Simulation summary

[r2SCAN meta-GGA] LiNi4Sb12 (Im-3): heat of formation = -0.14 eV atom⁻¹
[r2SCAN meta-GGA] CaRu2GeN(111) surface (Cmcm): γ_surf = 1.52 J m-2
[r2SCAN meta-GGA] FeAl6(221) surface (Cmcm), spin-paired calculation: E_vac − EF = 4.41 eV
[r2SCAN meta-GGA] TiVGeC(10-12) surface (P-3m1): E_vac − EF = 3.46 eV
[r2SCAN meta-GGA] ilmenite-type MgSnO3 (R-3): K0 = 160 GPa
[r²SCAN+rVV10] SnTe (R3m): heat of formation = -0.28 eV atom⁻¹; vs experimental value: SnTe (NaCl structure (B1), Fm-3m): formation enthalpy = -61.2 kJ/mol, or -0.317 eV/atom (298 K)
[DFT (PBEsol)] TiS (P6_3/mmc): D_calc = 4.65 g cm⁻³, energy above the convex hull of competing phases = 50 meV atom⁻¹, DOS at EF = 0.64 per eV per atom; vs experimental value: density = 4.46 g/cm³ (hexagonal, theoretical density)
[r2SCAN meta-GGA] ZrFe4Al8 (I4/mmm): D_calc = 4.82 g cm⁻³, energy above the convex hull of competing phases = -30 meV atom⁻¹, E_coh = 4.47 eV atom⁻¹, DOS at EF = 0.42 per eV per atom
[r2SCAN meta-GGA] Ga2SiSe (I-42d): D_calc = 4.42 g cm⁻³, energy above the convex hull of competing phases = 37 meV atom⁻¹, E_coh = 3.53 eV atom⁻¹
[r2SCAN meta-GGA] HfZr5N4 (R-3m): K0 = 201 GPa
[the RPA on formation and cohesion (on r²SCAN's orbitals)] BaZn2O3 (Immm): RPA formation energy = -2.11 eV atom⁻¹, cohesive energy in the random-phase approximation = 4.01 eV atom⁻¹
[r²SCAN+rVV10] SnTe5 (P-3m1): total magnetic moment per atom = 0.00 μB/atom